post-abstraction complex for RhF6 + SiCl3 → RhF5 + SiCl3F (gas phase), 2S+1 = 3 / ωB97X-D3(BJ) / Rh-F distance (bond that the reaction breaks) 2.17 Å / Rh-F Mayer bond order (bond that the reaction breaks) 0.21 / Si-F distance (bond that the reaction forms) 1.64 Å / Si-F Mayer bond order (bond that the reaction forms) 0.87